HSE06-D3(BJ)//r2SCAN+rVV10 gives the etch step *Ti + *OH + HI(g) → *Ti-I + H2O(g) (HI turning OH into H2O) on hydroxylated anatase-phase TiO2(001) at a terminal OH density of 4.7 nm⁻² (1.28 nm^2 surface supercell) (remark: not checked against measurements; a barrierless path may exist; a better way to the gas may need less; a higher saddle may lie on the way; the saddle covers only a later part of the step; the saddle may be that of another motion) an overall barrier (largest rise from any state to a later one, desorption included) of 1.83 eV.

RPBE//r2SCAN+rVV10 gives the etch step *RuO3 + *F → RuO3F(g) (the Ru is an adatom, and takes F from the terrace) on Ru(10-10) with 1.1 F per nm² on its terrace (0.92 nm² cell) (remark: not checked against measurements; its electronic state is in doubt; r2SCAN+rVV10's magnetism here may be an artefact; the open-shell product is less sure) an overall barrier (largest rise from any state to a later one, desorption included) of 5.42 eV.

HSE06-D3(BJ)//r2SCAN+rVV10 predicts that the etch step *OH + *OH → *O + H2O(g) (H2O forming from OH and a neighbouring OH; once the site has reacted with 2 HF) on pristine (111) facet of bixbyite-phase In2O3 (supercell cross-section 1.78 nm²) (remark: not checked against measurements; a better way to the gas may need less; the initial surface may have a lower form) has an overall barrier (largest rise from any state to a later one, desorption included) of 2.67 eV.

HSE06-D3(BJ)//r2SCAN+rVV10 gives the reaction O-H* + Cr(acac)3 → O-Cr(acac)2* + Hacac (first ligand exchange) on SiO2(101) surface (α-cristobalite) bearing 4.9 OH/nm² as single silanols (periodic surface cell, 1.63 nm²) (remark: r2SCAN+rVV10 missed its lab check on barriers; the path ends above the lowest product, and the step's own rise may be far lower; the saddle may be that of another motion) an overall barrier (largest rise from any state to a later one, desorption included) of 1.40 eV.

BEEF-vdW on rescaled rev-vdW-DF2 geometries gives inward transport of N at the Si-terminated RhSi(011) surface (MnP structure type) (lattice parameters ordered b < a < c, most weakly bound atom from the N adlayer of 5.1 atoms nm⁻² (4 per cell), remaining adatoms untouched on the surface, moving from its lowest-energy surface site down to its lowest-energy site at 0–2.15 Å depth) (remark: not checked against measurements; metastable, as a structure with another adatom moved lies lower; the saddle leads to a state with another adatom moved) an overall barrier (without zero-point energy) of 1.62 eV.

RPBE//r2SCAN+rVV10 predicts that the ligand transfer F* + TiCl4 → Cl* + TiFCl3, which hands Cl to a top Ga atom (originally bonded to 3 F and 2 O; already with 2 Cl in place of as many F) on fluorinated (010)-oriented beta-phase Ga2O3, fluorine areal density 11.6×10¹⁴ cm⁻² (1.37 nm^2 surface supercell) (remark: r2SCAN+rVV10 missed its lab check on barriers; a higher saddle may lie on the way; a more strongly bound state lies off this path; no saddle was found; the ligand ends on another atom; the surface is metastable, as it has a lower form) has an overall barrier (largest rise from any state to a later one, desorption included) of 0.15 eV.

rev-vdW-DF2//r2SCAN+rVV10 gives the ligand transfer F* + Al(C2H5)3 → C2H5* + AlF(C2H5)2, which hands C2H5 to a top Al atom (originally bonded to 6 F) on sixfold-coordinated site on the α-AlF3 (01-12) surface (1.92 nm^2 surface supercell) (remark: r2SCAN+rVV10 missed its lab check on barriers; a higher saddle may lie on the way; a lower path may exist; a more strongly bound state lies off this path; the product has a lower form) an overall barrier (largest rise from any state to a later one, desorption included) of 2.44 eV.

rev-vdW-DF2 predicts that inward migration of phosphorus at the Si/Ti-terminated (0001) surface of Ti5Si3 (2.1 P/nm², most stable site at depth ≤ 2.15 Å → most stable site at 2.15–4.3 Å depth) (remark: not checked against measurements) has an overall barrier (without zero-point energy) of 3.42 eV, a zero-point correction to the barrier of -0.03 eV and a rate prefactor (300 °C) of 7.9e+12 s⁻¹.

ωB97M-V//r2SCAN+rVV10 gives the ligand transfer F* + SiCl(CH3)3 → Cl* + SiF(CH3)3, which hands Cl to a top Ga atom (originally bonded to 5 F) on GaF3(01-12) surface at its five-coordinated site (2.01 nm^2 surface supercell) (remark: r2SCAN+rVV10 missed its lab check on barriers; a lower path may exist; a more strongly bound state lies off this path; the ligand ends on another atom) an overall barrier (largest rise from any state to a later one, desorption included) of 0.91 eV.

rev-vdW-DF2 predicts that fluorine in-diffusion at the Al-terminated (001) surface of θ-CuAl2 (weakest-bound F_ads of 7 per cell (9.6 atoms nm⁻²), starting in the first 2.15 Å below the surface and ending 2.15–5 Å below it, both at minimum-energy sites, coadsorbates staying on the surface) (remark: not checked against measurements; the layer reconstructs the surface, and other reconstructions may be lower; a whole plane shifted sideways, so it may depend on the slab's size; metastable, as a structure with a displaced host atom lies lower; a lower minimum on the outer side makes the barrier from there higher; the saddle leads to a state with a displaced host atom) has an overall barrier (without zero-point energy) of 0.57 eV and a zero-point correction to the barrier of -0.02 eV.

r2SCAN+rVV10 on rescaled rev-vdW-DF2 geometries predicts that inward diffusion of H at the Mo(100) surface (the most weakly bound atom of an adsorbed layer of 10.1 H atoms/nm² (8 per cell), with the others left on the surface, from its most stable site on the surface to that up to 2.15 Å deep) (remark: not checked against measurements; the saddle leads to a state with another adatom moved) has an overall barrier (without zero-point energy) of 0.89 eV.

ωB97M-V//r2SCAN+rVV10 gives the reaction O-H* + O-Hf(NEtMe)3* → (O)2Hf(NEtMe)2* + HNEtMe (later ligand exchange; following O-H* + Hf(NEtMe)4 → O-Hf(NEtMe)3* + HNEtMe; the grafted Hf is bonded to two O of the surface) on hydroxylated monoclinic HfO2(-111) with 2.3 terminal and 2.3 bridging OH/nm² (periodic surface cell, 1.31 nm²) (remark: r2SCAN+rVV10 missed its lab check on barriers; a higher saddle may lie on the way; the path ends above the lowest product, and the step's own rise may be far lower) an overall barrier (largest rise from any state to a later one, desorption included) of 1.75 eV.

BEEF-vdW on rescaled rev-vdW-DF2 geometries predicts that inward B transport at the δ-Ni2Si(100) surface terminated by Ni (b < a < c, 1.9 B/nm², surface to ≤ 2.15 Å subsurface, most stable sites) (remark: not checked against measurements) has an overall barrier (without zero-point energy) of 0.65 eV.

r2SCAN+rVV10 predicts that the ligand transfer F* + HBr → Br* + HF, which hands Br to a top Zr atom (originally bonded to 6 F) on (100) surface of β-ZrF4 (1.54 nm^2 surface supercell) (remark: this method missed its lab check on barriers; a barrierless path may exist; a more strongly bound state lies off this path) has an overall barrier (largest rise from any state to a later one, desorption included) of 0.88 eV.

rev-vdW-DF2 predicts that inward diffusion of F at the Al-terminated NiAl(100) surface (the most weakly bound atom of an adsorbed layer of 4.5 F atoms/nm² (3 per cell), with the others left on the surface, from its most stable site on the surface to that up to 2.15 Å deep) (remark: not checked against measurements; metastable, as a structure with another adatom moved lies lower; the saddle leads to a state with another adatom moved) has an overall barrier (without zero-point energy) of 4.30 eV, a zero-point correction to the barrier of -0.02 eV and a rate prefactor (300 °C) of 5.8e+12 s⁻¹.

rev-vdW-DF2//r2SCAN+rVV10 gives the ligand transfer F* + CCl4 → Cl* + CFCl3, which hands Cl to a top Hf atom (originally bonded to 6 F) on (100) HfF4 (1.52 nm^2 surface supercell) (remark: r2SCAN+rVV10 missed its lab check on barriers; a more strongly bound state lies off this path) an overall barrier (largest rise from any state to a later one, desorption included) of 0.45 eV.

r2SCAN+rVV10 predicts that the reaction O-H* + O-Al(NMe2)2* → (O)2Al(NMe2)* + HNMe2 (later ligand exchange; following O-H* + Al(NMe2)3 → O-Al(NMe2)2* + HNMe2; the grafted Al is bonded to one O and one OH of the surface) on hydroxylated α-Al2O3(0001), with 15.3 bridging OH per nm² (1.37 nm² cell) (remark: this method missed its lab check on barriers; the path ends above the lowest product, and the step's own rise may be far lower) has an overall barrier (largest rise from any state to a later one, desorption included) of 0.82 eV.

rev-vdW-DF2 predicts that inward diffusion of Cl at the Co/Si-terminated CoSi2(110) surface (1.2 Cl atoms/nm², from its most stable site on the surface to that up to 2.15 Å deep) (remark: not checked against measurements; a lower route may have been missed; the saddle leads to a state with a displaced host atom) has an overall barrier (without zero-point energy) of 6.27 eV, a zero-point correction to the barrier of 0 eV and a rate prefactor (300 °C) of 1.4e+12 s⁻¹.

r2SCAN+rVV10 on rescaled rev-vdW-DF2 geometries predicts that inward diffusion of N at the ferromagnetic Co(0001) surface (weakest-bound N_ads of 2 per cell (4.2 atoms nm⁻²), starting in the first 2.15 Å below the surface and ending 2.15–4.3 Å below it, both at minimum-energy sites, coadsorbates staying on the surface) (remark: not checked against measurements) has an overall barrier (without zero-point energy) of 1.60 eV.

RPBE//r2SCAN+rVV10 gives the reaction O-H* + SiH2(NEt2)2 → O-SiH2(NEt2)* + HNEt2 (first ligand exchange) on hydroxylated w-ZnO(10-10) (3.0 terminal OH, 3.0 bridging OH and 3.0 H2O per nm²) (periodic surface cell, 1.34 nm²) (remark: r2SCAN+rVV10 missed its lab check on barriers; a higher saddle may lie on the way; a lower path may exist; the path ends above the lowest product, and the step's own rise may be far lower) an overall barrier (largest rise from any state to a later one, desorption included) of 1.18 eV.

r2SCAN+rVV10 on rescaled rev-vdW-DF2 geometries gives diffusion of subsurface F toward the Si-terminated Mo3Si(110) surface (10.3 fluorine adatoms per square nanometer (7 per cell), all left on the surface but the most weakly bound, which reaches its best buried site no deeper than 2.15 Å from its best site 2.15 to 4.3 Å down) (remark: not checked against measurements) an overall barrier (without zero-point energy) of 0.26 eV.